Calculated properties

With HSE06, we obtain for Zn6S2Te3Se [P1] a mean bond length at the Te site for 4-fold coordination of 2.637 angstrom.
With v2-sregTM, we obtain for the (100) facet of Sr2Pd2Bi3 [C2/m, No. 12] (5.3 Å thick film) a density of electronic states g(E) within roughly 0.2 eV on either side of the Fermi level of 0.301 states/eV per atom.
Calculations on a neutral missing O atom (VO) (6-fold site) in tetragonal perovskite SrNbO3 [I4/mcm, No. 140] (40 atoms per supercell) with HSE06 yield a density of electronic states g(E) within roughly 0.4 eV on either side of the Fermi level of 0.247 states/eV per atom.
With r²SCAN, we obtain for Ti2PdGe2 [P4/mbm, No. 127] a mass per unit volume of 7.343 g/cc, a mean nearest-neighbor separation of 2.521 angstrom, a unit cell dimension a of 6.447 angstrom, a cell length c of 3.780 angstrom and a mean bond length at the Ge site for 9-fold coordination of 2.623 angstrom.
Calculations on Pd8ZnIn2 [C2/m] with PET-OMat-S (machine-learned potential) yield a volume per atom of 16.1 Å³ per atom.
With r2SCAN+SOC, we obtain for the (10-10) surface of PdAuIn2 [P-3m1] (10.9 Å film) (remark: doubtful: it includes the strain energy of another functional's geometry) a surface energy of 0.79 J m-2.
Calculations on Mn2CoO6 [P-31m, No. 162] with r²SCAN yield a magnetic moment of 0.78 μ_B/atom.
With PBEsol+D3, we obtain for the (0001) facet of BiF3 [P-3c1, No. 165] (10.7 Å thick film) a VBM depth below vacuum of 8.14 eV.
With PBEsol, we obtain for the (11-20) facet of Y3C2 [P-3m1, No. 164] (3.6 Å thick film) (remark: doubtful: the cell may not be fully relaxed) a density of electronic states g(E) within roughly 0.2 eV on either side of the Fermi level of 0.748 states/eV per atom.
With r²SCAN, we obtain for the (110) facet of V3P [I-4, No. 82] (13.1 Å thick film) a WF of 3.79 eV.
Calculations on Ta3Sn [Pm-3n, No. 223] with HSE06 yield a density of electronic states g(E) within roughly 0.4 eV on either side of the Fermi level of 0.797 states/eV per atom.
Calculations on a neutral missing Sn atom (VSn) in Sr3PtIn3Sn2 [P31m, No. 157] (27 atoms per supercell) with PBEsol yield a density of electronic states g(E) within roughly 0.4 eV on either side of the Fermi level of 0.437 states/eV per atom.
Calculations on a substitutional Cd impurity at the In site (CdIn) (site 2 of 3) in In3Al4As5Sb2 [Cm, No. 8] (1 of 9 replaced) with vdW-DF3-opt1 (remark: doubtful: it includes the strain energy of another functional's geometry) yield a substitutional energy of 0.72 eV.
Calculations on LaNi2Zn5 [Immm, No. 71] with HSE06 (remark: doubtful: it includes the strain energy of another functional's geometry) yield an E_form of -0.28 eV/atom.
With PBEsol, we obtain for the (11-20) facet of BaZn2Al [R3m, No. 160] (8.7 Å thick film) a WF of 2.97 eV.
Calculations on a neutral Cd vacancy in CuCd2GaTe4 [I-42m] (32-atom cell, from the pure elements) with BEEF-vdW (remark: doubtful: it includes the strain energy of another functional's geometry) yield a defect formation enthalpy ΔH_f of 1.34 eV.